Calculations on a-Si16Ge9Sb9Se66 with r2SCAN+rVV10 (remark: a learned potential made the glass) yield a density ρ of 3.947 g/cm³, a Young's modulus of 14.9 GPa, a mean coordination number ⟨r⟩ of 2.62, an average nearest-neighbor bond length of 2.390 angstrom and a formation energy of -0.296 eV atom⁻¹. Calculations on amorphous 44TiO2-19La2O3-36.9ZrO2 (mol%) with r2SCAN+rVV10 (remark: a learned potential made the glass) yield a density ρ of 5.280 g/cm³, a Young's modulus of 108 GPa, a ⟨CN_cation⟩ of 6.49, an average nearest-neighbor bond length of 2.219 angstrom and a formation energy of -3.60 eV atom⁻¹. With a learned potential, we obtain for amorphous 81SiO2-11.9Al2O3-7.1La2O3 (mol%) a density ρ of 2.797 g/cm³, an atomic number density ρ0 of 67.78 atoms/nm³ and a ⟨CN_cation⟩ of 4.357. With r²SCAN, we obtain for Fe63B20Ta17 metallic glass (remark: a learned potential made the glass) a density ρ of 9.785 g/cm³, a mean coordination number ⟨r⟩ of 12.1, an average nearest-neighbor bond length of 2.539 angstrom and a formation energy of 0.00712 eV atom⁻¹. Calculations on a-As38In12Te50 with r2SCAN+rVV10 (remark: a learned potential made the glass) yield a density ρ of 5.450 g/cm³, a Young's modulus of 22.6 GPa, a mean coordination number ⟨r⟩ of 2.84, an average nearest-neighbor bond length of 2.704 angstrom and a formation energy of -0.00971 eV atom⁻¹. Calculations on amorphous 48.2In2O3-33.6Ga2O3-18.2ZnO (mol%) with r2SCAN+rVV10 (remark: a learned potential made the glass) yield a density ρ of 6.205 g/cm³, a Young's modulus of 106 GPa, a ⟨CN_cation⟩ of 5.06, an average nearest-neighbor bond length of 2.052 angstrom and a formation energy of -1.84 eV atom⁻¹. Calculations on a-As43Ge22Se26Te9 with r2SCAN+rVV10 (remark: a learned potential made the glass) yield a density ρ of 4.790 g/cm³, a Young's modulus of 24.8 GPa, a mean coordination number ⟨r⟩ of 2.87, an average nearest-neighbor bond length of 2.478 angstrom and a formation energy of -0.00488 eV atom⁻¹. Calculations on amorphous La53Zr40Te7 oxide with r2SCAN+rVV10 (remark: a learned potential made the glass) yield a density ρ of 5.801 g/cm³, a Young's modulus of 87.3 GPa, a ⟨CN_cation⟩ of 6.35, an average nearest-neighbor bond length of 2.314 angstrom and a formation energy of -3.52 eV atom⁻¹.